Within r2SCAN+rVV10, BaGd2S4 [Pnma] is found to have an ω_max of 327 cm^-1, an average phonon wavenumber of 169 cm^-1, a Debye temperature from the mean phonon frequency of 324 K, a maximum phonon gap of 16 cm^-1, a ZPE of 31.4 meV per atom and a specific isochoric heat capacity c_v at T = 298 K of 0.282 J/g·K.

P-type carriers in BiZnInS4 [Imma, no. 74] was studied in r2SCAN+SOC (remark: The undoped crystal's own electrons and holes change the coefficient by 10 μV/K or more up to 10¹⁹ per cm³ at 900 K, and the second set's often at heavier doping and lower temperature too. Those values hang on the gap, and on giving electrons and holes the same relaxation time. r2SCAN usually makes a gap too narrow. HSE06 gives these bands a gap of 1.20 eV), where its S at carrier concentration 1e+18 cm⁻³ and T = 600 K equals 724 μV K⁻¹, its S at carrier concentration 1e+19 cm⁻³ and T = 600 K equals 531 μV K⁻¹, its S at carrier concentration 1e+20 cm⁻³ and T = 600 K equals 334 μV K⁻¹ and its S at carrier concentration 1e+21 cm⁻³ and T = 600 K equals 144 μV K⁻¹.